1. MoPd2 (I4/mmm): LDA+U DOS near E_F (about ±0.4 eV) 0.759 states/eV per atom
2. CoAuNa2O4 (Amm2), F replacing O (5-fold site), 1 out of 16: r2SCAN+rVV10 (remark: not the ground state) net spin magnetisation per cell 9 μB, highest spin moment of any atom 2.475 μB
3. ordered inverse spinel TiZn2O4, Ge replacing Zn (6-fold site), 1 out of 8: DSH computed widest DOS gap near the Fermi level E_F 2.527 eV, computed E_LUMO − E_HOMO 1.772 eV [measured: undoped TiZn2O4 (cubic inverse spinel, Fd-3m): optical gap = 3.56 eV (direct Tauc plot, phase assigned within multiphase powder, diffuse reflectance Tauc plot)]
4. PtSeS (P3m1): rev-vdW-DF2 DOS near E_F (about ±0.4 eV) 0.225 states/eV per atom, energy of mixing ΔE_mix (reference states: PtS2 and PtSe2, both in space group P-3m1) 11.59 meV/atom
5. Sr2Ag (I4/mcm), (101) surface, 10.5 Å film: r2SCAN+SOC computed energy band gap 0.00 eV
6. B2 CoTi (Pm-3m), Pb replacing Co, 1 out of 16: r2SCAN+rVV10 DOS near E_F (about ±0.4 eV) 0.707 states/eV per atom, near-E_F spin polarization 59.76 %, net spin magnetisation per cell 15.07 μB, highest spin moment of any atom 1.533 μB
7. SrMg4Ga2 (Cmmm), (100) surface, 6.8 Å film: optB88-vdW electron work function 3.74 eV
8. MoSi2-type Al2Os, (101) surface, film thickness 8.9 Å: HSE12 (remark: doubtful: it includes the strain energy of another functional's geometry) γ_surf 2.95 J/m2
9. Sn2InAg5Au4 (P3m1), neutral Ag on the In site, 48-atom supercell, elemental reference states: DFT-HSE06 (remark: doubtful: it includes the strain energy of another functional's geometry) formation energy E_f -0.21 eV
10. HfCaO3 (R-3), (0001) surface, film thickness 10.1 Å: OFR2 (remark: doubtful: it includes the strain energy of another functional's geometry) γ_surf 0.97 J/m2
11. Bi2Sc4O (I4/mmm), (100) surface, film thickness 4.3 Å: DFT-PBEsol γ_surf 1.06 J/m2
12. Zn2NiO4 (Imma): DFT-r2SCAN DOS near E_F (about ±0.4 eV) 0.314 states/eV per atom